Simulation summary

RhTe₆I₃ in R-3c, rhombohedral
functional: AMSET without the carriers' screening of phonons (r²SCAN's bands fitted to HSE06's, with spin-orbit coupling)
μp at 600 K from AMSET: 12 cm2/V·s
AMSET-calculated p-type power factor maximized over carrier concentration at 600 K: 13.2 μW/(cm K²)
Seebeck coefficient calculated with AMSET at 600 K and a hole concentration of 10¹⁹ cm⁻³: 459 uV/K
figure of merit zT at 600 K and optimal hole doping, using an assumed value of κl: 0.64
second-best-axis μp at 600 K computed with AMSET: 7 cm2/V·s
1/τ_POP (holes, pure crystal, 600 K): 149.4 per ps

CuPdSbS₃ in P2₁2₁2₁, orthorhombic, temperature: 600, carriers: holes, doping: 19
functional: AMSET, without screening, in r²SCAN with spin-orbit coupling
μp at 600 K from AMSET: 10 cm2/V·s
Seebeck coefficient calculated with AMSET at 600 K and a hole concentration of 10¹⁹ cm⁻³: 479 uV/K
AMSET-calculated p-type power factor maximized over carrier concentration at 600 K: 14.6 μW/(cm K²)